Computed values

## a-Ga–Ge–W–Zn–O (10.5 at.% Ga, 10.5 at.% Ge, 7 at.% W, 7 at.% Zn and 64.9 at.% O)
r2SCAN+rVV10 results
remark: a learned potential made the glass
phonon heat capacity Cv(100 K) in the harmonic approximation: 0.191 kJ/(kg K)
phonon heat capacity Cv(150 K) in the harmonic approximation: 0.274 kJ/(kg K)
phonon heat capacity Cv(200 K) in the harmonic approximation: 0.338 kJ/(kg K)
phonon heat capacity Cv(250 K) in the harmonic approximation: 0.386 kJ/(kg K)
phonon heat capacity Cv(300 K) in the harmonic approximation: 0.424 kJ/(kg K)
phonon heat capacity Cv(400 K) in the harmonic approximation: 0.475 kJ/(kg K)

## amorphous Nb2O5
r2SCAN+rVV10 results
remark: a learned potential made the glass; the cells have voids
phonon heat capacity Cv(100 K) in the harmonic approximation: 0.204 kJ/(kg K)
phonon heat capacity Cv(150 K) in the harmonic approximation: 0.306 kJ/(kg K)
phonon heat capacity Cv(200 K) in the harmonic approximation: 0.384 kJ/(kg K)
phonon heat capacity Cv(250 K) in the harmonic approximation: 0.443 kJ/(kg K)
phonon heat capacity Cv(300 K) in the harmonic approximation: 0.487 kJ/(kg K)
phonon heat capacity Cv(400 K) in the harmonic approximation: 0.544 kJ/(kg K)

## a-Si–B–La–O–N (28.2 at.% Si, 7 at.% B, 6.2 at.% La, 23.4 at.% O and 35.2 at.% N)
r2SCAN+rVV10 results
remark: a learned potential made the glass
phonon heat capacity Cv(500 K) in the harmonic approximation: 0.751 kJ/(kg K)
phonon heat capacity Cv(600 K) in the harmonic approximation: 0.802 kJ/(kg K)

## a-Si–Al–Ba–O (18.7 at.% Si, 9.9 at.% Al, 9.5 at.% Ba and 61.8 at.% O)
r2SCAN+rVV10 results
remark: a learned potential made the glass
phonon heat capacity Cv(100 K) in the harmonic approximation: 0.224 kJ/(kg K)
phonon heat capacity Cv(150 K) in the harmonic approximation: 0.325 kJ/(kg K)
phonon heat capacity Cv(200 K) in the harmonic approximation: 0.407 kJ/(kg K)
phonon heat capacity Cv(250 K) in the harmonic approximation: 0.475 kJ/(kg K)
phonon heat capacity Cv(300 K) in the harmonic approximation: 0.530 kJ/(kg K)
phonon heat capacity Cv(400 K) in the harmonic approximation: 0.612 kJ/(kg K)

## a-GeAsTe (atomic ratio Ge:As:Te = 20:19:61)
r2SCAN+rVV10 results
remark: a learned potential made the glass
phonon heat capacity Cv(500 K) in the harmonic approximation: 0.231 kJ/(kg K)
phonon heat capacity Cv(600 K) in the harmonic approximation: 0.232 kJ/(kg K)

## FeBP metallic glass (atomic ratio Fe:B:P = 69:7:24)
r2SCAN results
remark: a learned potential made the glass
phonon heat capacity Cv(500 K) in the harmonic approximation: 0.508 kJ/(kg K)
phonon heat capacity Cv(600 K) in the harmonic approximation: 0.516 kJ/(kg K)

## a-GeAsTe (atomic ratio Ge:As:Te = 30:6:64)
r2SCAN+rVV10 results
remark: a learned potential made the glass
phonon heat capacity Cv(500 K) in the harmonic approximation: 0.228 kJ/(kg K)
phonon heat capacity Cv(600 K) in the harmonic approximation: 0.229 kJ/(kg K)

## a-Hf–Si–La–O (15.7 at.% Hf, 13.3 at.% Si, 5.1 at.% La and 65.8 at.% O)
r2SCAN+rVV10 results
remark: a learned potential made the glass
phonon heat capacity Cv(500 K) in the harmonic approximation: 0.431 kJ/(kg K)
phonon heat capacity Cv(600 K) in the harmonic approximation: 0.450 kJ/(kg K)

## a-Si–Mg–O–N (35.5 at.% Si, 6.8 at.% Mg, 17.9 at.% O and 39.9 at.% N)
r2SCAN+rVV10 results
remark: a learned potential made the glass
phonon heat capacity Cv(500 K) in the harmonic approximation: 0.976 kJ/(kg K)
phonon heat capacity Cv(600 K) in the harmonic approximation: 1.04 kJ/(kg K)

## a-Hf–Nb–Si–O (22 at.% Hf, 5.5 at.% Nb, 4.9 at.% Si and 67.6 at.% O)
r2SCAN+rVV10 results
remark: a learned potential made the glass
phonon heat capacity Cv(500 K) in the harmonic approximation: 0.385 kJ/(kg K)
phonon heat capacity Cv(600 K) in the harmonic approximation: 0.400 kJ/(kg K)

## a-Hf–Ti–Sc–O (12.3 at.% Hf, 12 at.% Ti, 10.9 at.% Sc and 64.9 at.% O)
r2SCAN+rVV10 results
remark: a learned potential made the glass
phonon heat capacity Cv(100 K) in the harmonic approximation: 0.163 kJ/(kg K)
phonon heat capacity Cv(150 K) in the harmonic approximation: 0.259 kJ/(kg K)
phonon heat capacity Cv(200 K) in the harmonic approximation: 0.335 kJ/(kg K)
phonon heat capacity Cv(250 K) in the harmonic approximation: 0.392 kJ/(kg K)
phonon heat capacity Cv(300 K) in the harmonic approximation: 0.434 kJ/(kg K)
phonon heat capacity Cv(400 K) in the harmonic approximation: 0.487 kJ/(kg K)

## a-Hf–La–Sr–O (21.5 at.% Hf, 11.6 at.% La, 3.3 at.% Sr and 63.6 at.% O)
r2SCAN+rVV10 results
remark: a learned potential made the glass
phonon heat capacity Cv(500 K) in the harmonic approximation: 0.337 kJ/(kg K)
phonon heat capacity Cv(600 K) in the harmonic approximation: 0.346 kJ/(kg K)

## amorphous Si oxynitride with 27% N
r2SCAN+rVV10 results
remark: a learned potential made the glass
phonon heat capacity Cv(500 K) in the harmonic approximation: 0.965 kJ/(kg K)
phonon heat capacity Cv(600 K) in the harmonic approximation: 1.03 kJ/(kg K)

## amorphous C70Si30 at 2.154 g/cm³
r2SCAN+rVV10 results
remark: a learned potential made the glass
phonon heat capacity Cv(100 K) in the harmonic approximation: 0.207 kJ/(kg K)
phonon heat capacity Cv(150 K) in the harmonic approximation: 0.373 kJ/(kg K)
phonon heat capacity Cv(200 K) in the harmonic approximation: 0.525 kJ/(kg K)
phonon heat capacity Cv(250 K) in the harmonic approximation: 0.658 kJ/(kg K)
phonon heat capacity Cv(300 K) in the harmonic approximation: 0.772 kJ/(kg K)
phonon heat capacity Cv(400 K) in the harmonic approximation: 0.950 kJ/(kg K)

## a-La–Nb–Ba–O (17.8 at.% La, 13.2 at.% Nb, 4.6 at.% Ba and 64.3 at.% O)
r2SCAN+rVV10 results
remark: a learned potential made the glass
phonon heat capacity Cv(500 K) in the harmonic approximation: 0.424 kJ/(kg K)
phonon heat capacity Cv(600 K) in the harmonic approximation: 0.435 kJ/(kg K)

## a-SiN:H (44 at.% Si, 23 at.% N and 33 at.% H, mass density 2.417 g cm⁻³)
r2SCAN+rVV10 results
remark: a learned potential made the glass
phonon heat capacity Cv(500 K) in the harmonic approximation: 1.12 kJ/(kg K)
phonon heat capacity Cv(600 K) in the harmonic approximation: 1.21 kJ/(kg K)

## a-Si–Al–P–Mg–O (21.3 at.% Si, 6.2 at.% Al, 4.5 at.% P, 2.4 at.% Mg and 65.6 at.% O)
r2SCAN+rVV10 results
remark: a learned potential made the glass
phonon heat capacity Cv(100 K) in the harmonic approximation: 0.269 kJ/(kg K)
phonon heat capacity Cv(150 K) in the harmonic approximation: 0.423 kJ/(kg K)
phonon heat capacity Cv(200 K) in the harmonic approximation: 0.551 kJ/(kg K)
phonon heat capacity Cv(250 K) in the harmonic approximation: 0.659 kJ/(kg K)
phonon heat capacity Cv(300 K) in the harmonic approximation: 0.748 kJ/(kg K)
phonon heat capacity Cv(400 K) in the harmonic approximation: 0.884 kJ/(kg K)

## a-La–Zr–O (35.3 at.% La, 3.9 at.% Zr and 60.8 at.% O)
r2SCAN+rVV10 results
remark: a learned potential made the glass
phonon heat capacity Cv(500 K) in the harmonic approximation: 0.377 kJ/(kg K)
phonon heat capacity Cv(600 K) in the harmonic approximation: 0.383 kJ/(kg K)

## amorphous Ge37Sb5Se58
r2SCAN+rVV10 results
remark: a learned potential made the glass
phonon heat capacity Cv(100 K) in the harmonic approximation: 0.220 kJ/(kg K)
phonon heat capacity Cv(150 K) in the harmonic approximation: 0.263 kJ/(kg K)
phonon heat capacity Cv(200 K) in the harmonic approximation: 0.283 kJ/(kg K)
phonon heat capacity Cv(250 K) in the harmonic approximation: 0.294 kJ/(kg K)
phonon heat capacity Cv(300 K) in the harmonic approximation: 0.301 kJ/(kg K)
phonon heat capacity Cv(400 K) in the harmonic approximation: 0.308 kJ/(kg K)

## a-Si–Zr–O (31 at.% Si, 2.3 at.% Zr and 66.7 at.% O)
r2SCAN+rVV10 results
remark: a learned potential made the glass
phonon heat capacity Cv(500 K) in the harmonic approximation: 0.912 kJ/(kg K)
phonon heat capacity Cv(600 K) in the harmonic approximation: 0.972 kJ/(kg K)

## a-AsS (atomic ratio As:S = 26:74)
r2SCAN+rVV10 results
remark: a learned potential made the glass
phonon heat capacity Cv(100 K) in the harmonic approximation: 0.315 kJ/(kg K)
phonon heat capacity Cv(150 K) in the harmonic approximation: 0.403 kJ/(kg K)
phonon heat capacity Cv(200 K) in the harmonic approximation: 0.459 kJ/(kg K)
phonon heat capacity Cv(250 K) in the harmonic approximation: 0.493 kJ/(kg K)
phonon heat capacity Cv(300 K) in the harmonic approximation: 0.515 kJ/(kg K)
phonon heat capacity Cv(400 K) in the harmonic approximation: 0.540 kJ/(kg K)

## amorphous Sn66Mg25Si9 oxide
r2SCAN+rVV10 results
remark: a learned potential made the glass
phonon heat capacity Cv(100 K) in the harmonic approximation: 0.171 kJ/(kg K)
phonon heat capacity Cv(150 K) in the harmonic approximation: 0.265 kJ/(kg K)
phonon heat capacity Cv(200 K) in the harmonic approximation: 0.340 kJ/(kg K)
phonon heat capacity Cv(250 K) in the harmonic approximation: 0.396 kJ/(kg K)
phonon heat capacity Cv(300 K) in the harmonic approximation: 0.438 kJ/(kg K)
phonon heat capacity Cv(400 K) in the harmonic approximation: 0.493 kJ/(kg K)

## a-BN:H (39 at.% B, 26 at.% N and 35 at.% H, mass density 1.960 g cm⁻³)
r2SCAN+rVV10 results
remark: a learned potential made the glass
phonon heat capacity Cv(100 K) in the harmonic approximation: 0.216 kJ/(kg K)
phonon heat capacity Cv(150 K) in the harmonic approximation: 0.411 kJ/(kg K)
phonon heat capacity Cv(200 K) in the harmonic approximation: 0.626 kJ/(kg K)
phonon heat capacity Cv(250 K) in the harmonic approximation: 0.849 kJ/(kg K)
phonon heat capacity Cv(300 K) in the harmonic approximation: 1.06 kJ/(kg K)
phonon heat capacity Cv(400 K) in the harmonic approximation: 1.44 kJ/(kg K)

## a-Zr–Ti–O (17 at.% Zr, 16.3 at.% Ti and 66.7 at.% O)
r2SCAN+rVV10 results
remark: a learned potential made the glass
phonon heat capacity Cv(100 K) in the harmonic approximation: 0.196 kJ/(kg K)
phonon heat capacity Cv(150 K) in the harmonic approximation: 0.319 kJ/(kg K)
phonon heat capacity Cv(200 K) in the harmonic approximation: 0.417 kJ/(kg K)
phonon heat capacity Cv(250 K) in the harmonic approximation: 0.490 kJ/(kg K)
phonon heat capacity Cv(300 K) in the harmonic approximation: 0.543 kJ/(kg K)
phonon heat capacity Cv(400 K) in the harmonic approximation: 0.611 kJ/(kg K)